* hexagonal MnTe: PBEsol mean Fermi velocity 2.952 10⁵ m/s, largest spin moment on one atom 4.019 μB [measured: ordered moment = 5 μB (NiAs type, for Mn)]
* ordered Mg0.25Cd0.5Zn0.25Se in #160: r2SCAN volume 26.7 Å³ per atom